First-principles data

Crystal, System, Functional, Remark, Calculated bandgap energy (counting any defect levels) [eV]
"m-HfO2 (P21/c) with Ce on 6.25% of cation sites, dopants filling adjacent cation planes in turn normal to the polar-phase b axis", "no applied stress or strain, modeled with a Hf30Ce2O64 cell", HSE06 on r2SCAN+rVV10 geometries, not checked against measurements, 4.07